[PET-OMat-S (machine-learned potential)] Pr2O2S (praseodymium oxysulphide) [P-3m1, #164], (11-20) surface, d_slab = 3.9 Å: surface energy = 0.87 J/m²
[HSEsol] La6PSb5 [C2/m, #12], (010) surface, d_slab = 20.3 Å: density of states within about 0.2 eV of the Fermi level = 0.161 states/eV per atom